At the PBE0-D3(BJ)//ωB97X-D3(BJ) level, the gas-phase ion-pair formation e⁻ + SiH2FBr → SiHFBr⁺ + H⁻ + e⁻ (remark: not checked against measurements) shows a thermochemical threshold energy at 0 K of 11.16 eV.

At the r²SCAN level, an O atom (bonded to 1 In and 2 Zn; to 1 In and 3 Zn without the defect; 3.54 Å from the defect) at interstitial H (charge -1; as a hydroxyl; nearest metals Zn at 2.4 Å, Zn at 2.5 Å, Zn at 2.6 Å, Zn at 2.6 Å and Zn at 2.7 Å) in amorphous InZnO_x (In/Zn = 1/3) (remark: such values missed their lab check; a learned potential made the glass; it may ionize in a larger cell; metals trap two of the electrons, and in HSE06 such forms are almost never as stable as charge +1) shows a quadrupole coupling C_Q of ¹⁷O of 2.25 MHz and a field-gradient asymmetry η of 0.64.

According to PBE0-D3(BJ)/SMD//B3LYP-D4 with no outer waters and a literature proton hydration energy, the aqueous deprotonation with ligand loss [Ru(C6H6O7)(H2O)4]⁺ → [Ru(C6H5O7)(H2O)3] + H2O + H⁺ (ligand, in any protonation state: citrate) (remark: the same calculation in ωB97M-V/SMD missed its lab check; the method's mean absolute error on like measurements is 4.1 log units) has a pKa at 25 °C of -2.9.

According to PBE0-D3(BJ), the gas-phase reaction Si(OMe)3(OEt) → Si(OMe)2(OEt) + OMe (remark: not checked against measurements) has a bond dissociation enthalpy at 298 K of 487.3 kJ/mol and a reaction entropy at 298 K and 1 bar of 184 J/(mol K).

At the r²SCAN level, an O atom (bonded to 1 In, 1 Ga and 2 Zn; 3.96 Å from the defect) at interstitial H (charge +1; as a hydroxyl; nearest metals Ga at 2.5 Å, Zn at 2.5 Å, In at 3.0 Å, Ga at 3.4 Å and In at 3.4 Å) in In-Ga-Zn oxide (amorphous, 1:4:1 metal atomic ratio) (remark: not checked against measurements; a learned potential made the glass; without the cell's charged background, about 0.2 eV higher per unit of positive charge; with the core hole its sign may differ) shows an initial-state O 1s binding-energy shift (relative to its element's mean in the defect-free film) of 0.51 eV and an initial-state O 1s binding-energy shift (relative to the same atom without the defect) of 0.16 eV.

At the r2SCAN with HSE06 band edges level, Sn_W in WO3 [P21/c, #14] (each chemical potential set to the energy per atom of the pure element) (remark: not checked against measurements) shows a formation energy with Fermi level in mid gap of 5.65 eV and a most stable charge with Fermi level in mid gap of -2 e.

According to PBE0-D3(BJ)/SMD//B3LYP-D4, aqueous silicon–hydrogen bond oxidation in the SiH(SiH3)2–H cluster model of Si with Br2 as the oxidizer (3 additional explicit water molecules, 1 M etchant, single-step oxidation) (remark: this method missed its lab check; no saddle was found, so a constrained structure stands in for it) has a Gibbs energy of the transition state relative to the separated reactants (Si-O forms, H-Br forms, Si-H breaks, Br-Br breaks and H transfer, 25 °C) of 36.5 kJ/mol.

According to ωB97M-V/SMD//B3LYP-D4 with 12 explicit outer waters, [Zn(C4H4NO2)(H2O)5]⁺ in aqueous solution (octahedral, singlet, ligand bound by 1 amide N; ligand, in any protonation state: succinimidate) has a total intrinsic atomic orbital charge on the outer waters of 0.19 e.